Within DFT-PBEsol, anti-La2O3-type Mg3N2 is found to have a volume of 11.5 Å³/atom. tetragonal CrFeNi6 intermetallic (P4/mmm) was studied in PET-OMat-S (machine-learned potential), where its bulk modulus equals 165 GPa.